LAK on r2SCAN geometries gives an O atom (bonded to 1 Ga and 2 Zn; 3.48 Å from the defect) at interstitial H (charge -1; as a hydroxyl; nearest metals Ga at 2.4 Å, Zn at 2.5 Å, Ga at 2.5 Å, Zn at 2.7 Å and Zn at 2.8 Å) in amorphous InGaZnO4 (cooled at 3 K/ps) (remark: such values missed their lab check; a learned potential made the glass; it may ionize in a larger cell; metals trap two of the electrons, and in HSE06 such forms are almost never as stable as charge +1; includes a lasting rearrangement of the glass) a ¹⁷O quadrupole coupling C_Q (eQV_zz/h) of 3.78 MHz.